Simulation summary

| Formula | Space group | System | Method | Remark | Direct nonradiative multiphonon electron capture cross section at T = 300 K, initial charge state 0 [cm²] | Direct nonradiative multiphonon electron capture cross section at T = 150 K, initial charge state 0 [cm²] | Direct nonradiative multiphonon electron capture cross section at T = 450 K, initial charge state 0 [cm²] | Electron capture coefficient Cn at 300 K by direct multiphonon capture, initial charge state 0 [cm³/s] | Ea of the electron capture cross section around 300 K, defect initially in charge state 0 [eV] |
|---|---|---|---|---|---|---|---|---|---|
| monoclinic ZrO2 | P21/c | interstitial H, net spin 1 μB at charge 0 and 0 μB at charge -1, in a metastable form at charge -1 | HSE06 + one-dimensional multiphonon theory | one charge is never the lowest (negative U); a lower electronic state was found; near or past the s-wave limit, so it only shows fast capture; such values missed their lab check badly, and real capture can be far faster | 1.4e-15 | 4.7e-16 | 2.8e-15 | 9.4e-09 | 0.05 |